DFT results

## AlEt3 adsorbed on bare Ru(0001), coverage 0.99 per nm², intact
r2SCAN+rVV10 results
remark: partly dissociated, with a bond stretched by over 18%
shortest bond from adsorbate Al to surface Ru: 2.52 Å
shortest bond from adsorbate C to surface Ru: 2.24 Å
shortest bond from adsorbate H to surface Ru: 2.04 Å
largest change in Al-C bond length on adsorption: 0.379 Å
largest change in C-H bond length on adsorption: 0.028 Å
largest change in C-C bond length on adsorption: -0.013 Å

## InGaZnO4 (amorphous, low density, 4.75 g/cm³), O atom (bonded to 2 Ga and 1 Zn at 1.80 to 1.95 Å), defect-free, quenched sample 3
LAK on r2SCAN geometries results
remark: such values missed their lab check; a learned potential made the glass
quadrupole coupling C_Q of ¹⁷O: 5.30 MHz

## missing oxygen atom in amorphous In-Zn oxide with an In-to-Zn atomic ratio of 1:1
r²SCAN results
remark: a learned potential made the glass; not checked against measurements; the RPA puts such levels lower in energy; some of its traps are shallow in r2SCAN, and may ionise in a larger cell
standard deviation over samples of the transition level (+2/0, between each charge's most stable site): 0.12 eV

## monoclinic HfO2, Mo-for-Hf substitution, net spin 0 μB at charge +2 and 1 μB at charge +1
HSE results
remark: such barriers missed their lab check, and real ones can be far lower
classical capture barrier from the configuration-coordinate curves (electron capture at charge +2): 1.91 eV
Marcus capture barrier (electron capture at charge +2): 2.18 eV

## adsorbed CH3 layer on Si-terminated h-MoSi2(10-11), 1.07 nm² cell
rev-vdW-DF2 results
remark: the surface itself rearranges
work function (8.4 per nm²): 3.87 eV
mean Bader charge per adsorbate (8.4 per nm²): -0.65 e
work function (9.4 per nm²): 3.79 eV
mean Bader charge per adsorbate (9.4 per nm²): -0.65 e
work function (11.2 per nm²): 3.68 eV
mean Bader charge per adsorbate (11.2 per nm²): -0.67 e

## wurtzite AlN alloyed with Sr and Ge at 4.17% and 4.17% of the cation sites, respectively, stress-free, one quasi-random Al44Sr2Ge2N48 cell
r2SCAN+rVV10 results
density: 3.517 g/cm³
effective polar phonon frequency (perpendicular to c): 645 cm-1
effective polar phonon frequency (along c): 558 cm-1

## methylated amorphous SiO2 (a model of SiOCH), with 2.8 Si-CH3 and 1.4 OH per nm², pentanenitrile adsorbed, 1.45 nm² cell
transition-state theory on ωB97M-V//r2SCAN+rVV10 results
remark: not checked against measurements; one patch of a glass that a learned potential made; the slab may have a lower form
Arrhenius activation energy of molecular desorption (250 °C): 0.84 eV
log10 of the rate constant of molecular desorption in s⁻¹ (150 °C): 7.5
log10 of the rate constant of molecular desorption in s⁻¹ (250 °C): 9.5
log10 of the rate constant of molecular desorption in s⁻¹ (350 °C): 10.8
log10 of the rate constant of molecular desorption in s⁻¹ (450 °C): 11.7

## dimerized Si(100) (2×1) with a monolayer of H, one on each dimer atom, C atom (in C2H6Ga; bonded to 3 H and Ga; one of 2 alike) of the adsorbed product of the step Si-H* + GaMe3 → Si-GaMe2* + CH4, coverage 0.85 per nm²
PBEsol ΔSCF on r2SCAN+rVV10 geometries results
remark: not checked against measurements; the product may have lower forms
core-level C 1s binding-energy shift (relative to C bonded to 3 H and Ga in gaseous GaMe3): -1.05 eV

## a-InGaZnO (In:Ga:Zn = 2:2:1), Ga atom (bonded to 4 O at 1.82 to 1.91 Å), defect-free, quenched sample 8
r2SCAN with semicore states results
remark: such values missed their lab check; a learned potential made the glass
quadrupole coupling C_Q of ⁷¹Ga: -20.4 MHz

## Mn solute at the Σ5(310)[001] STGB in bcc Mo, most stable interstitial site, one solute atom per 0.78 nm²
r²SCAN results
remark: this method missed its lab check
segregation energy from a substitutional site in bulk Mo (negative if bound): 0.83 eV

## Al2SiO5 in the amorphous state, one N2 molecule, at one cell's lowest site, centred 2.6 Å from the nearest atom of the undisturbed glass, closest contact N to O 2.67 Å
r2SCAN on r2SCAN+rVV10 geometries results
remark: not checked against measurements; a learned potential made the glass
solution energy (from the free gas, negative if bound): 0.40 eV

## c-In2O3, defect pair of interstitial O and a H interstitial defect, charge -1, C3 symmetry, local vibrational mode: the 2nd highest of 5, a bend or wag of H across its bond to O, 2-fold degenerate
PBEsol at r2SCAN's lattice results
harmonic wavenumber: 838 cm-1

## CF3 adsorbed on the fluorinated α-Al2O3(0001) surface with a bridging F density of 15.3 nm⁻², coverage 0.73 per nm², intact
RPBE-D3//r2SCAN+rVV10 results
remark: not checked against measurements
adsorption energy (negative if bound): -0.12 eV

## m-ZrO2, F-for-O substitution, in its lowest form at each charge
HSEsol results
remark: the supercell may bias an open shell's anisotropy; not checked against measurements
slope of the formation energy with tensile biaxial strain in the (001) plane (charge 0): -23 meV/%
slope of the formation energy with tensile strain under uniaxial stress along [100] (charge 0): -27 meV/%

## Ti_5 on clean tetragonal W2N(001) (β-Mo2N structure), unreacted with the surface
GGA-PBEsol results
remark: the same calculation in r2SCAN+rVV10 missed its lab check; a larger cell may hold a lower, longer shape; rests on an intact structure that is metastable against reacting with the surface; the surface is metastable, as it has a lower form
energy of the heaped or upright form less the flat-lying form: 0.86 eV

## amorphous In-Ga-Zn oxide (In:Ga:Zn = 2:1:3), O atom (bonded to 1 In and 3 Zn; 2.68 Å from the defect) at interstitial H (charge -1; as a hydroxyl; nearest metals Zn at 2.4 Å, Zn at 2.6 Å, In at 2.7 Å, In at 2.7 Å and Zn at 2.8 Å)
LAK on r2SCAN geometries results
remark: such values missed their lab check; a learned potential made the glass; it may ionize in a larger cell; metals trap two of the electrons, and in HSE06 such forms are almost never as stable as charge +1; includes a lasting rearrangement of the glass
quadrupole coupling C_Q of ¹⁷O: 2.98 MHz